Calculated properties

| Crystal | Case | Method | Remark | Result |
|---|---|---|---|---|
| 4H-SiC(11-20) with an overlayer of SiO2 | Si atom (bonded to 2 O at 1.62 to 1.79 Å and 2 C at 1.82 to 1.83 Å; 1.7 Å from the defect's centre; 0.8 Å into the 4H-SiC from the interface) at a C vacancy (charge +2; 0.8 Å into the 4H-SiC from the interface) in a stack | HSE06 ΔSCF | atoms' shifts narrowly missed their lab check; one small model of the interface; atoms move off their sites; the frozen core made Si's shifts 12% too large in test molecules | core-level Si 2p binding-energy shift (relative to the mean line inside the 4H-SiC without the defect) 2.67 eV |
| atomistic model 2 of SiO2 on the (001) surface of silicon | Si atom (bonded to 2 O at 1.60 to 1.62 Å, 1 H at 1.69 Å and 1 Si at 2.26 Å; bonded to the added H; 0.4 Å into the amorphous SiO2 from the interface) at interstitial H (charge +1; 0.3 Å into the Si from the interface) in a stack | HSE06 ΔSCF | atoms' shifts narrowly missed their lab check; one small model of the interface; the frozen core made Si's shifts 12% too large in test molecules | core-level Si 2p binding-energy shift (relative to the same atom without the defect) 1.02 eV |